First-principles data

A neutral Pb atom on Si's site in clean Si(001)-2×1, strained by −3.0% in its plane (2.22 nm² cell) was studied in HSE06-D3(BJ)//r2SCAN+rVV10 (remark: r2SCAN+rVV10 missed its lab check), where its segregation energy from the ninth atomic layer to the sixth atomic layer (negative if favourable) equals -0.04 eV.